First-principles data

ωB97X-D3(BJ) run on gaseous Pt(OH)(Me-amd), name: (N,N'-dimethylacetamidinato)(hydroxo)platinum finished: q_Hirshfeld(Pt) = 0.25 e, net Hirshfeld charge of the hydroxide ligand = -0.27 e, summed Hirshfeld atomic charges of the N,N'-dimethylacetamidinato ligand = 0.02 e
HSE06 ΔSCF run on commensurately grown Si0.5Ge0.5 on the (001) surface of silicon, Si atom (bonded to 2 Si at 2.38 Å and 1 Ge at 2.56 Å; 2.0 Å from the defect's centre; 0.7 Å into the Si from the interface) at a Si vacancy (charge -1; spin moment 1 μB; 0.7 Å into the Si0.5Ge0.5 from the interface) in a stack (remark: atoms' shifts narrowly missed their lab check; one small model of the interface; the mean of any spin-split line; includes a move of the unpaired electrons, which photoemission may not show; the frozen core made Si's shifts 12% too large in test molecules) finished: Si 2p core-level shift (CLS) referenced to the same atom in the defect-free cell = -0.03 eV